Ca₄NiZn₃ (Pmm2) / DFT (r2SCAN) / nearest neighbours (Ni–Zn) 2.41 Å / nearest neighbours (Zn–Zn) 2.55 Å / nearest neighbours (Ca–Ni) 2.94 Å / nearest neighbours (Ca–Zn) 3.01 Å
RbKPbS₂ (C2/m) / r2SCAN+rVV10 / nearest neighbours (Pb–S) 2.57 Å / nearest neighbours (K–S) 3.04 Å / nearest neighbours (Rb–S) 3.22 Å
C15 Laves phase CeMg₂ / DFT (r2SCAN) / nearest neighbours (Mg–Mg) 3.08 Å / nearest neighbours (Ce–Mg) 3.62 Å
CaLaCo (C2/m) / r2SCAN+rVV10 / nearest neighbours (Co–Co) 2.25 Å / nearest neighbours (La–Co) 2.81 Å / nearest neighbours (Ca–Co) 2.89 Å
GdCu2Si2 (I4/mmm) / DFT (r2SCAN) / nearest neighbours (Si–Si) 2.36 Å / nearest neighbours (Cu–Si) 2.38 Å / nearest neighbours (Gd–Si) 3.06 Å
NaPdBr₄ (P2₁/c) / r2SCAN+rVV10 / nearest neighbours (Pd–Br) 2.48 Å / nearest neighbours (Na–Br) 2.90 Å
Ca₂Pt₆GeAs (Pmmn) / DFT (r2SCAN) / nearest neighbours (Pt–As) 2.40 Å / nearest neighbours (Pt–Ge) 2.44 Å / nearest neighbours (Ca–Pt) 3.10 Å
La(SH)₂Br (P2₁/m) / DFT (r2SCAN) / nearest neighbours (H–S) 1.34 Å / nearest neighbours (La–S) 3.02 Å / nearest neighbours (H–Br) 3.07 Å
AgTiTe₃ (P2₁/m) / r2SCAN+rVV10 / nearest neighbours (Ag–Te) 2.74 Å / nearest neighbours (Ti–Te) 2.74 Å
Mg₂Au₃Sn (P4/mmm) / DFT (r2SCAN) / nearest neighbours (Mg–Au) 2.81 Å / nearest neighbours (Au–Sn) 3.04 Å
Ba2WMoO8 (I-4) / DFT (r2SCAN) / nearest neighbours (Mo–O) 1.77 Å / nearest neighbours (W–O) 1.78 Å / nearest neighbours (Ba–O) 2.74 Å
GdYScSbO7 (Imma) / DFT (r2SCAN) / nearest neighbours (Sb–O) 1.97 Å / nearest neighbours (Sc–O) 2.09 Å / nearest neighbours (Y–O) 2.20 Å / nearest neighbours (Gd–O) 2.30 Å
La4Zn2GaAl (R-3m) / DFT (r2SCAN) / nearest neighbours (La–Zn) 3.22 Å / nearest neighbours (La–Ga) 3.23 Å / nearest neighbours (La–Al) 3.29 Å
Cu₃O₂(AsF₆) (C2/m) / r2SCAN+rVV10 / nearest neighbours (As–F) 1.74 Å / nearest neighbours (Cu–O) 1.76 Å
Sr₂YCo₂GaO₇ (Ima2) / r2SCAN+U / nearest neighbours (Ga–O) 1.83 Å / nearest neighbours (Co–O) 1.98 Å / nearest neighbours (Y–O) 2.28 Å / nearest neighbours (Sr–O) 2.46 Å
Sr2Cu5F14 (C2/c) / DFT (r2SCAN) / nearest neighbours (Cu–F) 1.87 Å / nearest neighbours (Sr–F) 2.50 Å
Ba5Au2Ge2 (Cmce) / DFT (r2SCAN) / nearest neighbours (Ge–Ge) 2.60 Å / nearest neighbours (Ba–Au) 3.37 Å / nearest neighbours (Ba–Ge) 3.44 Å
RaAg₂GeSe₄ (I222) / r2SCAN+rVV10 / nearest neighbours (Ge–Se) 2.36 Å / nearest neighbours (Ag–Se) 2.57 Å / nearest neighbours (Ra–Se) 3.43 Å
GdCrRuO6 (Cc) / r2SCAN+U / nearest neighbours (Cr–O) 1.84 Å / nearest neighbours (Ru–O) 1.92 Å / nearest neighbours (Gd–O) 2.28 Å
RbAgPaTe₃ (Cmcm) / r2SCAN+rVV10 / nearest neighbours (Ag–Te) 2.78 Å / nearest neighbours (Pa–Te) 3.10 Å / nearest neighbours (Rb–Te) 3.64 Å
Ca₃Y₃Ni₄ (Amm2) / DFT (r2SCAN) / nearest neighbours (Ni–Ni) 2.39 Å / nearest neighbours (Y–Ni) 2.86 Å / nearest neighbours (Ca–Ni) 2.98 Å
LiPbYCl₆ (P3̄1c) / r2SCAN+rVV10 / nearest neighbours (Li–Cl) 2.56 Å / nearest neighbours (Y–Cl) 2.64 Å / nearest neighbours (Pb–Cl) 2.89 Å
MgGaAlO₄ (P4₁22) / DFT (r2SCAN) / nearest neighbours (Al–O) 1.79 Å / nearest neighbours (Ga–O) 1.96 Å / nearest neighbours (Mg–O) 2.04 Å
Cr₃Mn (P4/mmm) / DFT (r2SCAN) / nearest neighbours (Cr–Cr) 2.59 Å / nearest neighbours (Cr–Mn) 2.61 Å
NdSmGeBr2 (P3m1) / r2SCAN+rVV10 / nearest neighbours (Sm–Ge) 2.94 Å / nearest neighbours (Nd–Ge) 2.96 Å / nearest neighbours (Sm–Br) 3.00 Å / nearest neighbours (Nd–Br) 3.04 Å
Mn₈Ge₂B₃ (Pmmn) / DFT (r2SCAN) / nearest neighbours (B–B) 1.81 Å / nearest neighbours (Mn–B) 2.14 Å / nearest neighbours (Mn–Ge) 2.54 Å
BiCuRuO₅ (C2/c) / DFT (r2SCAN) / nearest neighbours (Ru–O) 1.80 Å / nearest neighbours (Cu–O) 1.90 Å / nearest neighbours (Bi–O) 2.16 Å
HfTiRuRh (F4̄3m) / DFT (r2SCAN) / nearest neighbours (Hf–Rh) 2.74 Å / nearest neighbours (Hf–Ru) 2.74 Å / nearest neighbours (Ti–Ru) 2.74 Å
Sr₂RhPaO₆ (Fm3̄m) / DFT (r2SCAN) / nearest neighbours (Rh–O) 2.01 Å / nearest neighbours (Pa–O) 2.14 Å / nearest neighbours (Sr–O) 2.93 Å
Sr₅P₃ (C2/m) / r2SCAN+rVV10 / nearest neighbours (Sr–P) 3.00 Å
SrAg₂GaSn (Imm2) / DFT (r2SCAN) / nearest neighbours (Ag–Ga) 2.56 Å / nearest neighbours (Ga–Sn) 2.75 Å / nearest neighbours (Sr–Ag) 3.43 Å
Na2PdO2 (Cmc21) / DFT (r2SCAN) / nearest neighbours (Pd–O) 2.04 Å / nearest neighbours (Na–O) 2.30 Å